r²SCAN run on MnMo in Cmme, (110) facet finished: E_vac − E_F = 4.0 eV
r²SCAN run on Al2Be3C3 in R-3m finished: magnetic moment = 0.0 Bohr magnetons per atom
r²SCAN run on triclinic O3W in P-1 finished: heat of formation = -2.3 eV per atom; vs measured: formation enthalpy = -843 kJ/mol (triclinic)
a photovoltaic cell's simulation (drift-diffusion, with HSE06's gap and AMSET on r2SCAN's bands) run on chalcopyrite AlCuSe2, light: 450, lifetime: 1, gap: HSE06, bands: semilocal finished: power conversion efficiency under 450 nm laser illumination = 58.0 %, Voc (450 nm laser) = 1.85 V, zero-bias spectral responsivity (SR) at a laser wavelength of 450 nm = 360 mA/W, J–V curve fill factor at a laser wavelength of 450 nm = 87 %
r²SCAN run on TaPdGa in F-43m finished: theoretical smallest direct band-gap energy E_g,dir = 0.74 eV
r²SCAN run on C2Ca2HfMnN2 in P63/mmc finished: shear elastic modulus = 111 GPa, Young's modulus of elasticity = 265 GPa
r²SCAN run on Cr2H12K3Mo in C2/m finished: bulk modulus B_0 = 27 GPa
r2SCAN+U run on Co13O16 in R-3m finished: theoretical bandgap = 0.8 eV